DFT results

When hexagonal Be(0001) on top of tetragonal BaAu₂O₄(110) is calculated with r2SCAN+rVV10 with HSE06 band edges (remark: this method failed a lab check: a barrier's change between two metals on one substrate), the E_c − E_F at the interface is 1.42 eV and the E_F − E_v at the interface is 1.59 eV.

When Ag(111) on a ZrO₂(210) (polar orthorhombic hafnia type) substrate is calculated with r2SCAN+rVV10, the interface spacing is 2.12 angstrom.

When cuprite Cu₂O(110) on top of tetragonal InGaAs₂(100) [zincblende (110)] is calculated with r2SCAN+rVV10 with HSE06 band edges, the VBO (Cu₂O relative to InGaAs₂) is -0.44 eV and the CBO (Cu₂O relative to InGaAs₂) is 0.96 eV.

We ran dielectric-dependent PBE0 on GaN covered by amorphous In₀.₈Hf₀.₂O₁.₆ (remark: a learned potential made the glass) and found that its computed electronic band gap of the insulating layer is 3.188 eV.

We ran r2SCAN+rVV10 on monoclinic BaTi₂O₅(001) covered by C49 HfGe₂(021) (remark: this method failed a lab check: work of separation) and found that its ideal work of separation is 0.57 J/m^2.

We ran DFT-r2SCAN on the ReSi/Si(111) contact, with interfacial Ir and found that its γ_int is 0.31 J/m^2.

When SiO₂(100) (I4̄2d) on top of orthorhombic SrV₂O₆(001) is calculated with r2SCAN+rVV10 with HSE06 band edges, the VBO (SiO₂ relative to SrV₂O₆) is -0.94 eV and the CBO (SiO₂ relative to SrV₂O₆) is 2.68 eV.

When C54 RuAl₂(001) covered by hexagonal close-packed Os(0001) is calculated with r2SCAN+rVV10, the shortest nearest-neighbor distance across the interface is 2.69 angstrom and the interface dipole (ID) is 0.82 eV.

When Ru(0001) on an andalusite-structured Al₂SiO₅(101) substrate is calculated with r2SCAN+rVV10 with HSE06 band edges, the E_c − E_F at the interface is 2.91 eV.

We ran r2SCAN+rVV10 on the Ru(0001)–single-layer ZrSe₃ interface (remark: the sheet didn't stay whole) and found that its work per unit area to rigidly separate the interface is 2.195 J/m^2, its interface distance d is 2.25 angstrom, its work function Φ of the contact is 5.111 eV and its VL shift on addition of the two-dimensional layer is -0.221 eV.

When Sn in place of Ga at the interface of Pt(110) on β-Ga2O3(100) (1.89×10¹⁴ per cm²) is calculated with DFT-r2SCAN (remark: a lone dopant may differ; an idealized interface; this method failed its lab check on Si and Ge), the electron Schottky barrier height is 0.53 eV and the hole barrier height is 2.49 eV.

We ran r2SCAN+rVV10 on cubic NiAl(110) covered by cubic HfO₂(110) (distorted by relaxation) (remark: an idealized interface; this method failed its lab check) and found that its ion-clamped inverse interfacial capacitance C_i⁻¹ is 0.6 m²/F and its added EOT (electronic response only) is 0.2 angstrom.

We ran r2SCAN+rVV10 with HSE06 band edges on Ru(0001) on a rutile-structured MgF₂(101) substrate and found that its E_c − E_F at the interface is 3.32 eV.

We ran r2SCAN+rVV10 with HSE06 band edges on TiAl(101) on a M′-fergusonite-structured YTaO₄(010) substrate and found that its E_c − E_F at the interface is 1.12 eV.

We ran r2SCAN+rVV10 on zinc-blende BN(100) covered by pyrochlore Gd₂Ti₂O₇(100) and found that its ideal work of separation is 2.69 J/m^2, its shortest nearest-neighbor distance across the interface is 1.38 angstrom and its interface dipole (ID) is -0.24 eV.

We ran DFT-r2SCAN on PtSi(110) contact on Si₀.₅Ge₀.₅(111) with Ga at the Ge or Si site of the interface (0.63×10¹⁴ per cm²) (remark: the Fermi level reaches a band edge; an idealized interface; this method failed its lab check) and found that its change in the conduction-band Schottky barrier with dopant segregation (doped − undoped) is 0.00 eV.

When cubic HfN(100) covered by monoclinic Ni₃Sn₄(100) is calculated with r2SCAN+rVV10, the ideal work of separation is 2.90 J/m^2, the shortest nearest-neighbor distance across the interface is 1.90 angstrom and the V_CPD is 2.10 eV.

When Fm-3m GeTe(110) on Aea2 Si2CN4(100) is calculated with r2SCAN+rVV10 with HSE06 band edges, the VBO (GeTe relative to Si₂CN₄) is 2.29 eV and the CBO (GeTe relative to Si₂CN₄) is -3.20 eV.

We ran r2SCAN+rVV10 on Cmc21 Ge2ON2(110) on I41/amd ZrSiO4(110) and found that its ideal work of separation is 1.12 J/m^2, its shortest nearest-neighbor distance across the interface is 1.73 angstrom and its interface dipole (ID) is 0.59 eV.

When monolayer GaTe on Ru(10-11) is calculated with r2SCAN+rVV10, the work per unit area to rigidly separate the interface is 1.405 J/m^2, the interface distance d is 2.302 angstrom, the work function Φ of the contact is 5.093 eV and the VL shift on addition of the two-dimensional layer is -0.814 eV.

When Pt2Ge on GaAs(001) is calculated with r2SCAN with HSE06 band edges (remark: this method failed a lab check: a barrier's change between two contacts on one III–V crystal; this method failed a lab check: a barrier's change between two nitrides or other such compounds on Si or Ge), the E_c − E_F at the interface is 0.82 eV and the E_F − E_v at the interface is 0.40 eV.

When tetragonal WSi₂(001) on top of hexagonal InGaO₃(101̄2) is calculated with r2SCAN+rVV10 with HSE06 band edges (remark: this method failed a lab check: a barrier's change between two metals on one substrate), the E_c − E_F at the interface is -0.72 eV and the E_F − E_v at the interface is 4.02 eV.

When Ta(110) on a V-terminated 211 MAX-structured V₂AlC(0001) substrate is calculated with r2SCAN+rVV10, the interface spacing is 2.30 angstrom.

When F-43m ZnSe(110) on I-4 ZnIn2Se4(100) is calculated with r2SCAN+rVV10, the ideal work of separation is 0.26 J/m^2, the shortest nearest-neighbor distance across the interface is 2.41 angstrom and the interface dipole (ID) is -0.51 eV.